Computed values

BiCl(H2O)7²⁺ (aq), dodecahedral, singlet | B3LYP-D4/C-PCM with no outer waters | bond length from Bi to Cl 2.633 Å | shortest bond length from Bi to water 2.503 Å | longest bond length from Bi to water 2.683 Å